Computed values

At the r2SCAN level, an O atom (bonded to 3 Ga; 3.16 Å from the defect) at an O vacancy holding one H (charge -1; as H on metal; the missing O was bonded to 2 Ga and 1 Zn; nearest metals Ga at 1.6 Å, Ga at 1.6 Å, Zn at 2.3 Å, Ga at 2.9 Å and Ga at 3.1 Å) in amorphous gallium zinc oxide with an atomic Ga:Zn ratio of 5:1 (remark: not checked against measurements; a learned potential made the glass; metals trap two of the electrons; without the cell's charged background, about 0.2 eV higher per unit of positive charge; with the core hole its sign may differ) shows an O 1s binding energy shift in the initial-state approximation, relative to the O mean in the pristine film of -0.88 eV and a defect-induced initial-state shift in the O 1s binding energy of the same atom of -0.57 eV.